DFT results

Zn2MgTe2Se (Cmc2_1)
functional: the study of doping limits (r2SCAN+rVV10, against HSE06's band edges)
n-type doping limit below the CBM: 0.41 eV
p-type dopability limit above the valence band edge: -0.29 eV
larger of the n-type and p-type doping limits: 0.41 eV

Hf3Ru4In (Im-3m), (110) surface
functional: r²SCAN
surface energy γ: 2.4 J/m^2

Ti4Fe3CaO12 (Im-3)
functional: r2SCAN+U
enthalpy of formation: -2.8 eV atom⁻¹

TiAs4O12 (Pbcn)
functional: r²SCAN
atomic volume: 16 Å3/atom

CrRb2F8 (Pnma)
functional: r2SCAN+rVV10
enthalpy of formation: -2.5 eV atom⁻¹

Sr3Ga3Ge2TaO14 (P321)
functional: r²SCAN
bulk modulus B: 102 GPa

Cd2Si2As3P (C2), (1 0 1) surface plane
functional: r²SCAN
surface energy γ: 0.7 J/m^2

beta-Rh2As, (1 1 2) surface plane
functional: r²SCAN
electron work function: 4.8 eV

Pt2Hf3Mg (Pmc2_1)
functional: r²SCAN
atomic volume: 20 Å3/atom

cubic K2CsSb
functional: r2SCAN+rVV10
net spin moment: 0.0 μB per atom

SrPd6Al4 (P-6m2)
functional: r²SCAN
mass per unit volume: 7.59 g/cm3
decomposition energy (negative if stable): 31 meV atom⁻¹
cohesive energy per atom: 4.54 eV atom⁻¹
density of states at the Fermi level: 0.37 per eV per atom

La3VO6 (Cmc21), (201) surface
functional: r2SCAN+U
surface energy γ: 0.9 J/m^2

SnAg2Se2S (Cmc2_1), (1 0 0) surface plane
functional: the study of adsorption in HSE06+D4 (starting from r2SCAN+rVV10's structures)
adsorption energy of hydrogen from HSE06 with the D4 dispersion correction: 0.99 eV

Ga3Fe2Mn4 (I4/mmm)
functional: r²SCAN
shear elastic modulus: 44 GPa
E: 115 GPa

Co2Ca2I (P6_3/mmc), (0001) surface plane
functional: RPBE
ΔE_H (RPBE): -0.30 eV
ΔE_S (RPBE): -1.367 eV
ΔE_H* − ΔE_S* (RPBE): 1.07 eV

Ti5V (Amm2), (100) surface
functional: r²SCAN
remark: on the Ti side of (100), next to Ti
CH4 dissociation barrier starting from the gas-phase molecule at the r2SCAN level: 0.357 eV
r2SCAN CH4* dissociation barrier: 0.48 eV
r2SCAN TS energy for CH4 dissociation relative to the gas-phase molecule and clean surface: 0.36 eV
E_ads(dissociated CH4, adjacent fragments, r2SCAN): -1.65 eV

Ga3AuNd (I4mm)
functional: r²SCAN
mass per unit volume: 9.18 g/cm3
decomposition energy (negative if stable): -27 meV atom⁻¹
density of states at the Fermi level: 0.22 per eV per atom

Cu3AsSe3S (Cm)
functional: r²SCAN
enthalpy of formation: -0.2 eV atom⁻¹

W2NCl9 (P2_1/c)
functional: r2SCAN+rVV10
atomic volume: 25 Å3/atom

SnCu4Mn (F-43m), H interstitial (H_i)
functional: r²SCAN
binding energy of a single interstitial H atom: -0.57 eV
V(host + one H atom) − V(host): 4.1 Å3
net cell magnetic moment change ΔM for one added H atom: 0.08 μB

SnFe3Si (R-3m)
functional: r²SCAN
bulk modulus B: 123 GPa

kawazulite (Bi2Te2Se)
functional: r2SCAN+rVV10
mass per unit volume: 7.52 g/cm3
decomposition energy (negative if stable): -12 meV atom⁻¹
cohesive energy per atom: 2.88 eV atom⁻¹
experiment: density 8.08 g/cm³ (kawazulite, calculated from X-ray cell)

Zr2Cu2Si3 (P4/nmm), (110) surface
functional: r²SCAN
surface energy γ: 1.8 J/m^2

Y2Pb2O7 (Fd-3m)
functional: r²SCAN
atomic volume: 14 Å3/atom